DFT-HSE06 predicts that SrCdAsF (P4/nmm) has a complexity factor of the holes in HSE06 of 3.0, a hole mass in HSE06, in the lightest direction of 0.38 mₑ, a least vertical distance from the holes' band to the next, near its edge, in HSE06 of 0.18 eV, an assured complexity factor of the holes in HSE06 of 2.7 and an assured density-of-states mass of the holes in HSE06 of 1.06 mₑ.